DFT results

| Compound | Symmetry | Theory | Result |
|---|---|---|---|
| Pu2Ni17 | P6_3/mmc, hexagonal | r²SCAN | n(Pu 6d) per atom summed over filled states 3.0; occupied Pu 6d band centre relative to EF -3.32 eV; n(Pu 5f) per atom summed over filled states 5.3; occupied Pu 5f band centre relative to EF -1.13 eV; n(Ni 3d) per atom summed over filled states 8.8; occupied Ni 3d band centre relative to EF -2.17 eV |
| CrO3 | C2/c, monoclinic | r2SCAN+rVV10 | n(Cr 3d) per atom summed over filled states 3.9; centre of gravity of the occupied Cr 3d states with respect to the top of the valence band -3.52 eV; n(O 2p) per atom summed over filled states 4.5; centre of gravity of the occupied O 2p states with respect to the top of the valence band -2.15 eV |
| Mg6GaAl2 | C2/c | r²SCAN | n(Ga 4s) per atom summed over filled states 1.7; occupied Ga 4s band centre relative to EF -6.24 eV; n(Ga 4p) per atom summed over filled states 3.5; occupied Ga 4p band centre relative to EF -2.46 eV; n(Al 3p) per atom summed over filled states 2.9; occupied Al 3p band centre relative to EF -3.27 eV |
| Cu3SnS4 | P-43m, cubic | r²SCAN | n(Cu 3d) per atom summed over filled states 9.6; occupied Cu 3d band centre relative to EF -2.12 eV; n(Sn 5s) per atom summed over filled states 1.2; occupied Sn 5s band centre relative to EF -8.74 eV; n(Sn 5p) per atom summed over filled states 2.0; n(S 3p) per atom summed over filled states 4.8 |
| MoGaGe | P3212 | r²SCAN | n(Mo 4d) per atom summed over filled states 5.5; occupied Mo 4d band centre relative to EF -2.35 eV; n(Ga 4s) per atom summed over filled states 1.0; occupied Ga 4s band centre relative to EF -6.70 eV; n(Ga 4p) per atom summed over filled states 2.1; occupied Ga 4p band centre relative to EF -4.23 eV |
| La2Cu2AsO2Se | P4mm | r²SCAN | n(As 4s) per atom summed over filled states 1.7; occupied As 4s band centre relative to EF -10.94 eV; n(As 4p) per atom summed over filled states 4.0; occupied As 4p band centre relative to EF -2.70 eV; n(O 2p) per atom summed over filled states 4.6; occupied O 2p band centre relative to EF -3.58 eV |
| Ba2Pt4In3Ge | P-4m2, tetragonal | r²SCAN | n(In 5p) per atom summed over filled states 2.1; occupied In 5p band centre relative to EF -3.06 eV; n(Ge 4s) per atom summed over filled states 1.6; occupied Ge 4s band centre relative to EF -8.31 eV; n(Ge 4p) per atom summed over filled states 2.9; occupied Ge 4p band centre relative to EF -2.88 eV |
| NaEuCoH6 | F-43m, cubic | r²SCAN | n(Eu 5d) per atom summed over filled states 1.5; occupied Eu 5d band centre relative to EF -4.71 eV; n(Eu 4f) per atom summed over filled states 6.8; occupied Eu 4f band centre relative to EF -0.12 eV; n(Co 3d) per atom summed over filled states 7.9; occupied Co 3d band centre relative to EF -2.96 eV |
| C6H7N5O4S | P-1, triclinic | r2SCAN+rVV10 | n(N 2p) per atom summed over filled states 3.3; centre of gravity of the occupied N 2p states with respect to the top of the valence band -4.59 eV; n(S 3p) per atom summed over filled states 1.3; centre of gravity of the occupied S 3p states with respect to the top of the valence band -5.92 eV |
| C16H30Al2N2O2 | P-1, triclinic | r2SCAN+rVV10 | n(N 2p) per atom summed over filled states 3.7; centre of gravity of the occupied N 2p states with respect to the top of the valence band -4.71 eV; n(H 1s) per atom summed over filled states 0.7; centre of gravity of the occupied H 1s states with respect to the top of the valence band -5.64 eV; n(Al 3p) per atom summed over filled states 1.1; centre of gravity of the occupied Al 3p states with respect to the top of the valence band -4.35 eV |
| Nb5ZnSb2 | I4/mcm | r²SCAN | n(Nb 4d) per atom summed over filled states 4.5; occupied Nb 4d band centre relative to EF -2.13 eV; n(Zn 3d) per atom summed over filled states 9.9; occupied Zn 3d band centre relative to EF -7.11 eV; n(Sb 5s) per atom summed over filled states 1.4; occupied Sb 5s band centre relative to EF -10.77 eV |
| C4H8Cd3N6O10S2 | P2_1/c, monoclinic | r2SCAN+rVV10 | n(N 2p) per atom summed over filled states 3.6; centre of gravity of the occupied N 2p states with respect to the top of the valence band -3.70 eV; n(H 1s) per atom summed over filled states 0.5; centre of gravity of the occupied H 1s states with respect to the top of the valence band -6.25 eV; n(S 3p) per atom summed over filled states 1.2; centre of gravity of the occupied S 3p states with respect to the top of the valence band -5.90 eV |
| Li2BeBr4 | I-42m, tetragonal | r2SCAN+rVV10 | n(Br 4p) per atom summed over filled states 5.5; centre of gravity of the occupied Br 4p states with respect to the top of the valence band -1.30 eV |
| cubic InN | - | r²SCAN | n(In 5s) per atom summed over filled states 0.8; occupied In 5s band centre relative to EF -5.61 eV; n(In 5p) per atom summed over filled states 1.0; occupied In 5p band centre relative to EF -3.32 eV; n(N 2p) per atom summed over filled states 4.2; occupied N 2p band centre relative to EF -2.31 eV |
| Ba3ScZr2O9 | P-3m1, trigonal | r²SCAN | n(Ba 5p) per atom summed over filled states 5.9; occupied Ba 5p band centre relative to EF -10.50 eV; n(Sc 3d) per atom summed over filled states 1.2; occupied Sc 3d band centre relative to EF -2.10 eV; n(Zr 4d) per atom summed over filled states 1.9; occupied Zr 4d band centre relative to EF -2.60 eV |
| Ti2CP | P6_3/mmc, hexagonal | r²SCAN | n(Ti 3d) per atom summed over filled states 2.8; occupied Ti 3d band centre relative to EF -2.74 eV; n(C 2p) per atom summed over filled states 3.4; occupied C 2p band centre relative to EF -3.25 eV; n(P 3p) per atom summed over filled states 3.8; occupied P 3p band centre relative to EF -3.39 eV |
| Hf3GaC | Cmcm, orthorhombic | r²SCAN | n(C 2p) per atom summed over filled states 3.3; occupied C 2p band centre relative to EF -3.50 eV |
| Sr2NiUO6 | P2_1/c, monoclinic | r2SCAN+U | n(O 2p) per atom summed over filled states 4.9; centre of gravity of the occupied O 2p states with respect to the top of the valence band -2.52 eV |
| C14H14B2N2O12Pt | P-1, triclinic | r2SCAN+rVV10 | n(N 2p) per atom summed over filled states 2.9; centre of gravity of the occupied N 2p states with respect to the top of the valence band -6.79 eV; n(H 1s) per atom summed over filled states 0.5; centre of gravity of the occupied H 1s states with respect to the top of the valence band -7.09 eV; n(Pt 5d) per atom summed over filled states 8.4; centre of gravity of the occupied Pt 5d states with respect to the top of the valence band -1.79 eV |
| Y7Zr | Fm-3m, cubic | r²SCAN | n(Y 4d) per atom summed over filled states 2.1; occupied Y 4d band centre relative to EF -0.99 eV; n(Zr 4d) per atom summed over filled states 2.9; occupied Zr 4d band centre relative to EF -0.94 eV |
| Ni3RhPd | P-1, triclinic | r²SCAN | n(Ni 3d) per atom summed over filled states 8.7; occupied Ni 3d band centre relative to EF -2.17 eV; n(Rh 4d) per atom summed over filled states 8.3; occupied Rh 4d band centre relative to EF -3.00 eV; n(Pd 4d) per atom summed over filled states 9.3; occupied Pd 4d band centre relative to EF -3.55 eV |
| CrSn4Se8 | R-3m, rhombohedral | r2SCAN+rVV10 | n(Cr 3d) per atom summed over filled states 4.8; occupied Cr 3d band centre relative to EF -2.52 eV; n(Sn 5s) per atom summed over filled states 1.5; occupied Sn 5s band centre relative to EF -7.47 eV; n(Sn 5p) per atom summed over filled states 2.0; n(Se 4p) per atom summed over filled states 4.5 |
| YFe2P2 | I4/mmm, tetragonal | r²SCAN | n(Y 4d) per atom summed over filled states 2.3; n(Fe 3d) per atom summed over filled states 7.1; occupied Fe 3d band centre relative to EF -2.29 eV; n(P 3p) per atom summed over filled states 3.6; occupied P 3p band centre relative to EF -5.21 eV |
| BaLaTcN4 | P2_1/m, monoclinic | r²SCAN | n(Tc 4d) per atom summed over filled states 4.6; centre of gravity of the occupied Tc 4d states with respect to the top of the valence band -3.91 eV; n(N 2p) per atom summed over filled states 4.0; centre of gravity of the occupied N 2p states with respect to the top of the valence band -1.82 eV |
| KCrP2Se4S3 | C2, monoclinic | r2SCAN+rVV10 | n(K 3p) per atom summed over filled states 6.0; centre of gravity of the occupied K 3p states with respect to the top of the valence band -13.39 eV; n(Cr 3d) per atom summed over filled states 4.7; centre of gravity of the occupied Cr 3d states with respect to the top of the valence band -1.76 eV; n(P 3p) per atom summed over filled states 2.9; n(Se 4p) per atom summed over filled states 4.5 |
| Cs3Cu2F7 | I4/mmm, tetragonal | r2SCAN+U | n(Cs 5p) per atom summed over filled states 5.9; centre of gravity of the occupied Cs 5p states with respect to the top of the valence band -5.90 eV; n(Cu 3d) per atom summed over filled states 9.1; centre of gravity of the occupied Cu 3d states with respect to the top of the valence band -3.44 eV; n(F 2p) per atom summed over filled states 5.8; centre of gravity of the occupied F 2p states with respect to the top of the valence band -2.60 eV |
| CoSnTeO6 | P-31c, trigonal | r2SCAN+U | n(Co 3d) per atom summed over filled states 7.1; centre of gravity of the occupied Co 3d states with respect to the top of the valence band -2.28 eV; n(Sn 5s) per atom summed over filled states 0.6; centre of gravity of the occupied Sn 5s states with respect to the top of the valence band -6.64 eV; n(Sn 5p) per atom summed over filled states 0.9; centre of gravity of the occupied Sn 5p states with respect to the top of the valence band -4.23 eV |
| ordered RhIn0.2Al0.8 | P4/mmm, tetragonal | r²SCAN | n(Rh 4d) per atom summed over filled states 8.5; occupied Rh 4d band centre relative to EF -3.14 eV; n(In 5s) per atom summed over filled states 0.9; occupied In 5s band centre relative to EF -7.08 eV; n(In 5p) per atom summed over filled states 2.1; occupied In 5p band centre relative to EF -4.24 eV |
| Hf3N2 | R-3c, rhombohedral | r²SCAN | n(Hf 5d) per atom summed over filled states 2.7; occupied Hf 5d band centre relative to EF -2.65 eV; n(N 2p) per atom summed over filled states 4.1; occupied N 2p band centre relative to EF -4.98 eV |
| rock-salt NbC | Fm-3m, cubic | r²SCAN | n(Nb 4d) per atom summed over filled states 3.9; n(C 2p) per atom summed over filled states 3.3; occupied C 2p band centre relative to EF -4.54 eV |
| Ag4Zn15Al | P4/mmm | r²SCAN | n(Ag 4d) per atom summed over filled states 9.8; occupied Ag 4d band centre relative to EF -5.78 eV; n(Zn 3d) per atom summed over filled states 10; occupied Zn 3d band centre relative to EF -8.02 eV; n(Al 3p) per atom summed over filled states 3.4; occupied Al 3p band centre relative to EF -4.31 eV |
| Ba4Bi2O | I4/mmm, tetragonal | r2SCAN+rVV10 | n(O 2p) per atom summed over filled states 5.3; centre of gravity of the occupied O 2p states with respect to the top of the valence band -2.83 eV |